compound	symmetry	case	method	remark	result
cubic MnPd7	Fm-3m, cubic	neutral palladium vacancy (V_{Pd}) (next to 12 Pd), 32-atom cell	PBEsol+DMFT	not the ground state	maximum dynamically screened moment of a d shell in the paramagnetic state 4.166 Bohr magnetons; max. d-shell μ_inst 4.235 Bohr magnetons
YZrCo2	P4/mmm	-	PBEsol+DMFT	-	maximum dynamically screened moment of a d shell in the paramagnetic state 0.464 Bohr magnetons; max. d-shell μ_inst 1.503 Bohr magnetons
KLaFe2O6	P4/mmm	-	PBEsol+DMFT	-	maximum dynamically screened moment of a d shell in the paramagnetic state 3.712 Bohr magnetons; max. d-shell μ_inst 3.881 Bohr magnetons
cubic HfTaMn2	Fm-3m, cubic	-	PBEsol+DMFT	-	maximum dynamically screened moment of a d shell in the paramagnetic state 0.311 Bohr magnetons; max. d-shell μ_inst 1.859 Bohr magnetons; ratio of the quasiparticle effective mass to the band mass 1.350
L10 NiPt	-	-	PBEsol+DMFT	-	maximum dynamically screened moment of a d shell in the paramagnetic state 0.306 Bohr magnetons; max. d-shell μ_inst 1.061 Bohr magnetons
tetragonal HfZrCoSi2	I-4m2, tetragonal	-	PBEsol+DMFT	-	maximum dynamically screened moment of a d shell in the paramagnetic state 0.558 Bohr magnetons; max. d-shell μ_inst 1.521 Bohr magnetons; ratio of the quasiparticle effective mass to the band mass 1.425
cubic ordered CoSi0.5Ge1.5	Pn-3m, cubic	-	PBEsol+DMFT	-	maximum dynamically screened moment of a d shell in the paramagnetic state 0.050 Bohr magnetons; max. d-shell μ_inst 1.308 Bohr magnetons; ratio of the quasiparticle effective mass to the band mass 1.153
trigonal Ni2In3	P-3m1, trigonal	yttrium dopant on an indium site (Y_{In}) (6-fold site), 11.1% Y	PBEsol+DMFT	-	maximum dynamically screened moment of a d shell in the paramagnetic state 0.040 Bohr magnetons; max. d-shell μ_inst 0.958 Bohr magnetons
orthorhombic ordered W0.0625Mo0.9375	Cmmm, orthorhombic	-	PBEsol+DMFT	-	maximum dynamically screened moment of a d shell in the paramagnetic state 0.079 Bohr magnetons; max. d-shell μ_inst 1.749 Bohr magnetons
orthorhombic Fe5NiAl6	Cmmm, orthorhombic	-	PBEsol+DMFT	-	maximum dynamically screened moment of a d shell in the paramagnetic state 0.572 Bohr magnetons; max. d-shell μ_inst 1.705 Bohr magnetons; ratio of the quasiparticle effective mass to the band mass 1.665
trigonal Hf5VC2N4	P3m1, trigonal	neutral nitrogen vacancy (Vac_{N}) (site 4 of 4), 48-atom cell	PBEsol+DMFT	-	maximum dynamically screened moment of a d shell in the paramagnetic state 0.594 Bohr magnetons; max. d-shell μ_inst 1.894 Bohr magnetons
rhombohedral NaNiAsO4	R-3, rhombohedral	nitrogen dopant on an oxygen site (N_{O}) (3-fold site), 1 in 24	PBEsol+DMFT	-	maximum dynamically screened moment of a d shell in the paramagnetic state 1.871 Bohr magnetons; max. d-shell μ_inst 1.906 Bohr magnetons